Crystal; Space group; Case; Theory; Remark; Result
Mo(110) (clean surface); -; ordered monolayer of the thiol C6H5F9S (R-SH → RS* + ½ H2, R = 1H,1H,2H,2H-perfluorohexyl), 2.38 molecules per nm², 1 per cell; r²SCAN+rVV10 on rev-vdW-DF2 geometries; "this kind of calculation missed its lab check; such changes were mostly too negative"; work function shift ΔΦ on coating -0.86 eV
HCO(a) → CH(a) + O(a) on the Si-terminated (112) face of the tetragonal polymorph of WSi₂; -; -; harmonic transition-state theory on optB88-vdW//rev-vdW-DF2; the same calculation in rev-vdW-DF2 missed its lab check on barriers; "log10(k1/s⁻¹), forward step, T = 200 °C 5.1; log10(k1/s⁻¹), forward step, T = 300 °C 6.6; log10(k1/s⁻¹), forward step, T = 400 °C 7.6"
wurtzite GaN with Gd on 16.7% of the cation sites; -; (0001) film at +3% biaxial strain, one quasi-random Ga40Gd8N48 cell, uniform polarization reversal through the layered hexagonal structure; DFT-LDA; not checked against measurements; "polarization switching barrier 326.2 meV per formula unit; ΔE between final and initial polarization states, E_final − E_initial, with dopants kept on their original sites 1.3 meV per formula unit"
beta-Ga₂O₃ (C2/m) containing 3.2×10²¹ germanium atoms per cubic centimeter in place of 8.33% of its gallium atoms; -; periodic array of neutral dopants, site beside 4 O, at the undoped r2SCAN lattice, site symmetry m, no spin-orbit coupling; LAK on r²SCAN geometries; "not checked against measurements; another form is close in energy, and other methods may prefer it"; n/ND 1
an adlayer of chd on Ru(10-11); -; 1.59 nm² cell, chd: 1,3-cyclohexadiene; optB88-vdW//rev-vdW-DF2; "not checked against measurements; lies above a mixture of thinner and denser layers in rev-vdW-DF2"; integral adsorption energy per adsorbate at 3.2 nm⁻² (negative if bound) -1.88 eV
vacant O site near the interface of (001)-oriented monoclinic HfO₂ on amorphous SiO₂; -; 3.5 Å into the amorphous SiO2 from interface 2, at a site bonded to 2 Si; HSE06 hybrid DFT; one site in one model; "M_tot (spin) for charge state +1 1 Bohr magnetons; R_min(Si-Si) across the vacancy (charge +1) 2.65 angstrom; peak single-atom spin from Hirshfeld population analysis, on Si, in the +1 charge state 0.37 Bohr magnetons"
gaseous CoCl(CO)3⁻; -; doublet, anion of: tricarbonylchlorocobalt; ωB97X-D3(BJ); -; "lowest Hirshfeld spin population among the carbonyl ligands -0.06; highest integrated spin density on one carbonyl ligand (Hirshfeld partitioning) -0.02"
rock-salt GaN doped with 4.17 at.% Sc (cation basis); -; stress-free, one quasi-random Ga46Sc2N48 cell; DFT-LDA; the same calculation in r2SCAN+rVV10 missed its lab check; ΔE relative to wurtzite 797.4 meV per formula unit
isolated neutral Mg–Cu atom pair; -; lowest electronic state found, spin-unrestricted; scalar-relativistic r²SCAN; -; "twice the total spin projection (2S_z) at 1.2 Å 1; twice the total spin projection (2S_z) at 1.3 Å 1; twice the total spin projection (2S_z) at 1.4 Å 1; twice the total spin projection (2S_z) at 1.5 Å 1; twice the total spin projection (2S_z) at 1.6 Å 1; twice the total spin projection (2S_z) at 1.8 Å 1"
free-standing Hf₀.₅Zr₀.₅O₂ slab (parent phase: polar orthorhombic Pca21, orientation: (001), cation layers: 6); -; polar axis c, Hf and Zr in alternate planes, at +3% biaxial strain, bare, faces named by its polarization as cut; r²SCAN on r²SCAN+rVV10 geometries; not checked against measurements; energy of the corresponding bulk at the same strain with respect to unstrained monoclinic (P21/c) bulk 121.7 meV per cation
CCNC adsorbed on Al/Co-terminated CoAl(110); -; -; optB88-vdW//rev-vdW-DF2; the same calculation in rev-vdW-DF2 missed its lab check; reaction energy to form it from the gases CH₄, NH₃ and H₂ 5.66 eV
tungsten cluster (n = 5) on a bare alpha-phase MoO₃(010) substrate; -; lowest form found, unreacted with the surface; r²SCAN+rVV10; "this method missed its lab check; an atom lies within the surface; may include a change of the surface itself; a much lower form may have been missed; a larger cell may hold a lower, longer shape; rests on an intact structure that is metastable against reacting with the surface"; E_(N−1) + E1 − EN (adsorbed clusters and isolated adatom) -0.77 eV
amorphous HfO₂ with 6.7 OH/nm²; -; "reaction O-H* + HfCl4 → O-HfCl3* + HCl at a full inhibitor layer of trimethoxy(propyl)silane (bound by Si(nPr)(OMe)3 + H* → SiC5H13O2* + CH4O; 2.5 per nm²), less one molecule per cell,, 1.19 nm² cell, gas at 10 Pa"; transition-state theory on ωB97M-V//r²SCAN+rVV10; "not checked against measurements; one patch of a glass that a learned potential made; with estimated vibrations"; "activation energy for reaction out of the adsorbed state from the Arrhenius equation at 250 °C 0.75 eV; log k (base 10, k in s⁻¹) for the surface reaction from the adsorbed state at 250 °C 5.8; decadic logarithm of the reverse reaction rate constant, k in s⁻¹, at 250 °C 7.2; Arrhenius activation energy of the gaseous product's desorption step, 250 °C 0.31 eV; common logarithm of k_des in s⁻¹ for the volatile product at 250 °C 11.2; log10 γ (γ = reaction probability per collision) at 250 °C 0.0"
SrGa₂H₂; P3̄m1, No. 164; r2SCAN structure; LAK + Boltzmann transport with a constant mean free path; "the same calculation in r2SCAN missed its lab check; its Fermi surface is small, so slight doping could change this greatly; the mean Hall coefficient's sign depends on the scattering that is assumed"; "ordinary RH at 295 K (H ∥ a, low-field limit, negative if electron-like) -156 ×10⁻¹⁰ m³/C; ordinary Hall coefficient R0 in the low-field limit (T = 295 K, H ∥ c, negative for electrons) 97.2 ×10⁻¹⁰ m³/C; direction-averaged initial slope dρ_H/dB of the ordinary Hall resistivity at 295 K (negative if electron-like) -71.4 ×10⁻¹⁰ m³/C"
conversion of cyclo[CH(SiCl₂)CHCHCHCH]* to cyclo[CH(SiCl)CHCHCHCH]* + Cl* over PtSi(011) (Si-terminated, axes chosen so that b < a < c); -; -; harmonic transition-state theory on RPBE//rev-vdW-DF2; -; "log10(k1/s⁻¹), forward step, T = 200 °C 10.5; log10(k1/s⁻¹), forward step, T = 300 °C 10.9; log10(k1/s⁻¹), forward step, T = 400 °C 11.3; lg(k_rev/s⁻¹) at 300 °C, site-normalised, unit coverages 6.5"
W(NtBu)2(NMe2)2 adsorbed on a free monolayer of MoS2; -; coverage 0.72 per nm², intact; r²SCAN+rVV10; -; "net Bader charge of the adsorbate 0.02 e; adsorption-induced change in vacuum level, ΔE_vac -0.23 eV"
ZrO2; P42/nmc; interstitial Ag; r2SCAN meta-GGA; -; shortest Ag–O bond length, q = -1 2.29 angstrom
gaseous NsBu2; -; name: di-sec-butylaminyl radical; binary-encounter-Bethe (BEB) theory on Hartree-Fock orbitals with an ωB97M-V threshold; -; maximum total electron-impact ionization cross section 22.6 Å²
interstitial Cu atom in amorphous hydrogenated silicon nitride, a-SiN:H, containing 20 at.% H; -; charge 0, mean over cells; r2SCAN meta-GGA; "the glass is a bond-switching model; the guest binds to a flaw of the glass in some cells"; "Bader charge of Cu in the initial-state minimum before the hop 0.44 e; total magnetization at the starting point of the migration path 1 Bohr magnetons; nearest-neighbor distance of Cu in the initial state of migration 1.85 angstrom; E_strain of the glass (initial state of migration) 2.60 eV"
gas-phase reaction WCl2(OiPr)4 → WCl2(OiPr)3 + OiPr; -; -; PBE0-D3(BJ); not checked against measurements; "enthalpy of bond dissociation at 298 K 308.2 kJ/mol; reaction entropy at a temperature of 298 K and a pressure of 1 bar 207 J/(mol K)"
reaction RhCl(CO)₂(g) + Si₂Cl₆(g) → Rh(SiCl₃)(CO)₂(g) + SiCl₄(g); -; -; transition-state theory with Eckart tunneling on PBE0-D3(BJ)//ωB97X-D3(BJ); "not checked against measurements; overstated, as the saddle lies below the reactants"; "log₁₀ of the rate coefficient in cm³ molecule⁻¹ s⁻¹ at 100 °C in the high-pressure limit -14.9; log₁₀ of the rate coefficient in cm³ molecule⁻¹ s⁻¹ at 200 °C in the high-pressure limit -15.1; log₁₀ of the rate coefficient in cm³ molecule⁻¹ s⁻¹ at 300 °C in the high-pressure limit -15.2; log₁₀ of the rate coefficient in cm³ molecule⁻¹ s⁻¹ at 400 °C in the high-pressure limit -15.3"
wurtzite Al0.75Sc0.25N with Ca on 2.08% of the cation sites and Hf on 2.08% of the cation sites; -; stress-free, one quasi-random Al34Sc12HfCaN48 cell; HSE06 on r²SCAN+rVV10 geometries; this method missed its lab check; computed Eg (counting any defect levels) 4.69 eV
reaction SiCl* + H* → HCl* + Si* on Co/Si-terminated CoSi(100) precovered with 16.2 Si per nm²; -; 1.17 nm² cell; optB88-vdW//rev-vdW-DF2; "not checked against measurements; the surface itself rearranges; the layer rearranges into a lower form than its reference; an adsorbed state may be short-lived; the layer is metastable"; reaction energy at infinite separation of the adsorbed species 1.52 eV
substitutional N at the O site in a-InGaZnO with In:Ga:Zn = 2:1:3; -; at an O site originally bonded to Zn at 1.98 Å, Zn at 2.08 Å, In at 2.17 Å, In at 2.22 Å; HSE06 hybrid DFT; "a learned potential made the glass; not checked against measurements, and a related check on crystals missed; one site in one model"; ε(−1/+1) − Ev 1.42 eV
pristine TiN(100) compared to amorphous Si₃N₄ bearing NH₂ (4.3 nm⁻²) and NH (4.3 nm⁻²); -; "initial uptake of tricarbonyl(trimethylenemethane)ruthenium after the inhibitor thiophene (100 Pa; a full layer wherever it stays), precursor at 10 Pa"; transition-state theory on optB88-vdW//r²SCAN+rVV10 (no better than guessing on published processes); "r2SCAN+rVV10 missed its lab check on sticking probabilities; first steps on ideal surfaces, not a film's selectivity; one patch of a glass that a learned potential made; the limits are for a further step that takes 1 s or no time; the slab has a lower form; this approach missed its lab check on selectivity"; "lower limit of log10 of the uptake rate on TiN(100) over that on Si₃N₄ at 150 °C 5.0; lower limit of log10 of the uptake rate on TiN(100) over that on Si₃N₄ at 250 °C 1.6; lower limit of log10 of the uptake rate on TiN(100) over that on Si₃N₄ at 350 °C -0.8; upper estimate of the log10 relative uptake rate, TiN (100) versus Si₃N₄, at 150 °C 11.7; upper estimate of the log10 relative uptake rate, TiN (100) versus Si₃N₄, at 250 °C 11.2; upper estimate of the log10 relative uptake rate, TiN (100) versus Si₃N₄, at 350 °C 9.0"
one O atom in Ta(110) (substitutional site, top surface layer); -; O relaxes off the site; r²SCAN+rVV10 on rescaled rev-vdW-DF2 geometries; "the same calculation in rev-vdW-DF2 missed its lab check on pure metals; metastable, as the impurity lies lower away from the site"; "reaction energy for substituting O for Ta, consuming H₂O(g) and releasing H₂(g) and Ta(s) -1.50 eV; segregation energy ΔE_seg referenced to a like site 4.6 Å beneath the surface (negative values favour this site) -1.84 eV"
low quartz (silica); -; P atom occupying a Si lattice site neighboring a B atom occupying a Si lattice site, charge +1, C1 symmetry, atom: the defect's P, with 4 O as neighbours; r2SCAN meta-GGA; -; "largest wavenumber from the one-atom partial Hessian (rest of the lattice frozen) 794 cm-1; Einstein-oscillator wavenumber ν̃_E for one atom vibrating along its second-stiffest axis in an otherwise rigid lattice 752 cm-1; lowest principal Einstein frequency of the atom with the rest of the lattice held fixed 720 cm-1"
gas-phase dissociation Ni(CO)3(CNMe)⁺ → Ni(CO)2(CNMe) + CO⁺; -; CNMe: methyl isocyanide; ωB97M-V//ωB97X-D3(BJ); "not checked against measurements; far from the other functionals; the double hybrid and the other functionals disagree"; dissociation energy at 0 K 8.34 eV
wurtzite beryllium oxide; P6₃mc, No. 186; B atom occupying a Be lattice site, with the pure elements as reservoirs; rev-vdW-DF2 with HSE06 band edges; not checked against measurements; "defect formation energy with EF halfway between the VBM and CBM 2.42 eV; equilibrium charge state for a mid-gap Fermi level 1 e"
e + BiF₄ → F + BiF₃+ + 2e (dissociative ionization, gas phase); -; -; ωB97M-V//ωB97X-D3(BJ); not checked against measurements; Eth (thermochemical, 0 K) 13.42 eV
regular Si-O bond near the interface of SiO2 on Si0.75Ge0.25(001) strained to Si; -; 0.6 Å into the Si0.75Ge0.25 from interface 1, total charge 0, reaction: Si-O + H2 → Si-H + H-O; HISS; "one path at one site in one model; not checked against measurements"; "saddle-point energy relative to the neutral site and H₂ at infinite separation 2.71 eV; ΔEFS vs. neutral site + H₂(g) 1.91 eV"
gas-phase abstraction Si(CH3)3(N(CH3)2) + H → Si(CH3)3(N(CH2)(CH3)) + H2; -; -; PBE0-D3(BJ)//ωB97X-D3(BJ); -; 298 K reaction enthalpy -50.6 kJ/mol